Zr3TiC2Se2 (space group P3m1)
functional: r2SCAN
volume-specific absorption cross-section σ$_{abs}$/V of a small sphere in H₂O (400–700 nm): 19 μm²/μm³
volume-specific absorption cross-section σ$_{abs}$/V of a small sphere in H₂O (700–1350 nm): 6.0 μm²/μm³

Tl3PbCu2F9 (space group C2)
functional: r²SCAN+U
ΔE$_{hull}$: 26 meV atom⁻¹
crystallographic density D$_{x}$: 7.53 g/cm3
spin-orbit-corrected formation energy per atom: -1.974 eV atom⁻¹